DFT results

We ran PBEsol on a 2D slab of NbO2 (remark: doubtful) and found that its density of states within about 0.4 eV of the Fermi level is 0.589 states/eV per atom. We ran LDA on the (11-20) surface of delafossite PdCoO2 (space group R-3m) (4.2 Å film) and found that its mean distance to the nearest neighbour is 1.841 Å, its distance between the film's outermost nuclei is 2.712 Å and its shortest distance between two atoms is 1.796 Å. When a (010)-oriented NbScSi2 surface (space group No. 26) (15.6 Å film) is calculated with LDA, the density of states within about 0.2 eV of the Fermi level is 0.551 states/eV per atom. We ran LDA on Sc on the Ti site (Sc_Ti) (site 1 of 4) in PdTi4Zr3Si8 (space group No. 6) (25% Sc) and found that its density of states within about 0.4 eV of the Fermi level is 0.564 states/eV per atom.